WO(PO<sub>4</sub>) [Pna2<sub>1</sub>] by r2SCAN+U -> saturation magnetization 0.12 T